| formula | space group | case | functional | remark | result |
|---|---|---|---|---|---|
| K3NaMoWO8 | P3m1, #156 | - | GW (G₀W₀@r²SCAN) | - | theoretical energy gap 7.16 eV |
| hexagonal vanadium diboride | - | sheared by +1.5% between the [0001] and [1-100] axes | TPSS | - | DOS near EF (about ±0.2 eV) 0.405 states/eV per atom; Fermi-surface average of vF 4.966 10⁵ m/s |
| BeCdO2 | I-42d, #122 | - | PBEsol on HSE06 bands + spin-orbit coupling | - | isotropically averaged electron mobility μe at 300 K 114.5 cm² V⁻¹ s⁻¹; in-plane (basal) electron mobility at 300 K 126.1 cm² V⁻¹ s⁻¹; electron mobility along the c axis at 300 K 91.31 cm² V⁻¹ s⁻¹; electron mobility along the stress direction at 300 K 126.1 cm² V⁻¹ s⁻¹; mean electron mobility transverse to the applied stress at 300 K 108.7 cm² V⁻¹ s⁻¹ |
| NaAgZnSnS4 | I-4, #82 | - | HSE | - | ρ 3.831 g cm⁻³; mean nearest-neighbor separation 2.445 Å; unit cell dimension a 5.491 Å; c-axis lattice parameter 12.74 Å; average distance from Ag to its 4 nearest neighbors 2.595 Å; average distance from Na to its 4 nearest neighbors 2.687 Å |
| SrSbAsO6 | P312, #149 | - | r²SCAN | - | lowest optical-branch frequency at the BZ center (negative for an imaginary mode) 127.7 cm-1; average lattice thermal conductivity at 300 K 9.540 W/m-K; basal-plane (⊥ c) lattice thermal conductivity at T = 300 K 11.69 W/m-K; lattice thermal conductivity in the c direction at 300 K 5.237 W/m-K; isotropic average of the lattice thermal conductivity tensor at 300 K in the absence of isotopic disorder 9.587 W/m-K |
| Ca2Mg3Zn | R-3m, #166 | - | GGA-PBEsol | - | lowest optical-branch frequency at the BZ center (negative for an imaginary mode) 71.45 cm-1; ab-plane electron-phonon resistivity at 300 K 16.40 μΩ-cm; 300 K lattice-scattering resistivity along c 15.34 μΩ-cm; electron-phonon coupling constant λ 0.411; electron mean free path at 300 K 8.348 nm |
| CsRbHfCl6 | F-43m, #216 | - | SG4 | - | average ε∞ 2.837; zero-frequency electronic refractive index (directional average) 1.684; optical birefringence (extraordinary minus ordinary) 0.000 |
| FeIr7 | Fm-3m, #225 | external pressure of 5 GPa | GGA-PBEsol | not the ground state | spin polarisation near the Fermi level 25.80 %; highest spin magnetic moment among all atomic sites 2.606 μ_B |
| Cd3Pb2STe4 | R3m, #160 | - | r²SCAN | - | harmonic mean of the directional hole effective masses 0.376 m0 |
| SrMgCu2Si2 | P-3m1 | - | r²SCAN | - | ab-plane electron-phonon resistivity at 300 K 15.08 μΩ-cm; 300 K lattice-scattering resistivity along c 29.93 μΩ-cm; electron-phonon coupling constant λ 0.381; electron mean free path at 300 K 8.974 nm |
| MgZn2S2Se | Imm2, #44 | - | GLLB-SC | - | harmonic mean of the directional hole effective masses 0.527 m0 |
| Cu2InGaSe4 | I-42m | - | r²SCANh | - | theoretical Eg^dir 0.714 eV |
| NbWRu6Si4 | I4/mmm, #139 | external pressure of 6 GPa | HISS | - | theoretical energy gap 0.00 eV |
| Ga7AlS8 | P3m1, #156 | +1% [11-20] uniaxial strain | BEEF-vdW | - | elastic strain energy 0.563 meV atom⁻¹; σ (uniaxial, tension positive) 0.922 GPa |
| CdI2-type hafnium(IV) sulfide | - | sheared by +1.5% between the [1-100] and [11-20] axes | rVV10 | - | elastic strain energy 0.893 meV atom⁻¹; shear stress 0.844 GPa |
| Ca2LaTaO6 | R-3, #148 | - | GGA-PBEsol | - | B0 133 GPa |